{"formula": "hydroxylated α-Al2O3(0001), with 15.3 bridging OH per nm²", "case": "Hf atom (in a molecule with no bond to the surface; bonded to O and 11 C) of intact adsorbed Hf(MeCp)2Me(OMe), coverage 0.73 per nm²", "xc": "r2SCAN+rVV10", "Hf–O bond length [Å]": 1.98, "min. Hf-C bond distance [Å]": 2.25, "maximum bond distance r_max(Hf–C) [Å]": 2.59, "z coordinate relative to the highest non-hydrogen atom of the slab without adsorbate [Å]": 4.1}